PBE predicts that a neutral Mg interstitial in trigonal CdMgTe2 in P3m1 (pure-element reservoirs, 36-atom supercell) (remark: doubtful: it includes the strain energy of another functional's geometry) has an E_f of 0.81 eV. LDA predicts that a neutral O interstitial in rhombohedral ZnMgO2 in R3m (pure-element reservoirs, 28-atom supercell) (remark: doubtful: it includes the strain energy of another functional's geometry) has an E_f of 0.89 eV. PBEsol predicts that a neutral Li interstitial defect in trigonal Sc5YN6 in P-3m1 (pure-element reservoirs, 36-atom supercell) has an E_f of 2.12 eV. SevenNet-l3i5 (machine-learned potential) predicts that a neutral vanadium-site vacancy in A15 AlV3 (32-atom supercell, V-rich conditions) has an E_f of 1.98 eV. PBE+D4 predicts that a neutral Al-site vacancy (6-fold site) in θ-Al2O3 (30-atom supercell, Al-rich conditions) (remark: doubtful: it includes the strain energy of another functional's geometry) has an E_f of 12.52 eV. PBEsol predicts that a neutral H interstitial defect in trigonal SiC in P3m1 (pure-element reservoirs, 40-atom supercell) has an E_f of 2.75 eV. PBE gives a neutral Ta-on-Sb antisite in monoclinic TaSbO5 in C2/m (pure-element reservoirs, 28-atom supercell) (remark: doubtful) an E_f of -5.77 eV. PBE gives a neutral N-site vacancy in cubic Cu3N in Pm-3m (32-atom supercell, N-rich conditions) (remark: doubtful: it includes the strain energy of another functional's geometry) an E_f of 0.18 eV. SevenNet-l3i5 (machine-learned potential) gives a neutral Si-site vacancy (site 2 of 3) in trigonal PbSiC2 in P3m1 (pure-element reservoirs, 36-atom supercell) an E_f of 6.28 eV. r²SCAN+D3(BJ) gives a neutral Ti-on-Hf antisite in trigonal TiHfSe2Te2 in P3m1 (pure-element reservoirs, 24-atom supercell) an E_f of 0.56 eV. MS2 predicts that a neutral Rb-site vacancy (12-fold site) in tetragonal TaRb3O8 in I-42m (pure-element reservoirs, 24-atom supercell) (remark: doubtful: it includes the strain energy of another functional's geometry) has an E_f of 4.29 eV. PET-OMAD-S (machine-learned potential) gives a neutral N interstitial in hexagonal ZrHfN2 in P-6m2 (pure-element reservoirs, 36-atom supercell) an E_f of 3.02 eV.